First-principles data

| formula | space group | theory | result |
|---|---|---|---|
| Cs2KMnF6 | I4/mmm | r²SCAN+U | elastic constant (C11) 63.4 GPa; elastic constant (C12) 34.2 GPa; elastic constant (C13) 20.3 GPa; elastic constant (C33) 73.2 GPa; elastic constant (C44) 15.5 GPa; elastic constant (C66) 22.2 GPa |
| AuCu$_4$ | C2/m, #12 | DFT-r2SCAN | elastic constant (C11) 237 GPa; elastic constant (C12) 118 GPa; elastic constant (C13) 138 GPa; elastic constant (C22) 238 GPa; elastic constant (C23) 126 GPa; elastic constant (C33) 197 GPa |
| MgH2P2O6·4H2O | P-1 | r²SCAN+rVV10 | elastic constant (C45) -3.7 GPa; elastic constant (C46) -3.2 GPa; elastic constant (C56) 3.9 GPa |
| HfNb$_3$Ta$_2$ | P4/mmm, #123 | DFT-r2SCAN | elastic constant (C11) 233 GPa; elastic constant (C12) 116 GPa; elastic constant (C13) 133 GPa; elastic constant (C33) 222 GPa; elastic constant (C44) 33.2 GPa; elastic constant (C66) 35.2 GPa |
| CNZr$_4$ | Imma, #74 | DFT-r2SCAN | elastic constant (C11) 246 GPa; elastic constant (C12) 48.7 GPa; elastic constant (C13) 127 GPa; elastic constant (C22) 242 GPa; elastic constant (C23) 123 GPa; elastic constant (C33) 166 GPa |
| Al$_3$CuIr$_2$Y$_3$ | P-62m, #189 | DFT-r2SCAN | elastic constant (C11) 163 GPa; elastic constant (C12) 91.1 GPa; elastic constant (C13) 88.6 GPa; elastic constant (C33) 173 GPa; elastic constant (C44) 66.3 GPa |
| GaO$_3$PS | P1, #1 | DFT-r2SCAN | elastic constant (C11) 60.6 GPa; elastic constant (C12) 11.5 GPa; elastic constant (C13) 11.0 GPa; elastic constant (C22) 66.5 GPa; elastic constant (C23) 18.4 GPa; elastic constant (C33) 71.9 GPa |
| C2H10AlB5N2O10 | Pc | r²SCAN+rVV10 | elastic constant (C44) 16.5 GPa; elastic constant (C55) 47.6 GPa; elastic constant (C66) 17.8 GPa; elastic constant (C15) 10.8 GPa; elastic constant (C25) -4.9 GPa; elastic constant (C35) -3.6 GPa |